Calculated properties

[HSE06] beta-lead(II) oxide (space group Pbcm), uniaxial ε_[010] = +2%, ε_⊥ = 0: theoretical band-gap energy = 2.99 eV; vs expt.: unstrained PbO (massicot (β), Pbcm): band gap = 2.8 eV (approximate value)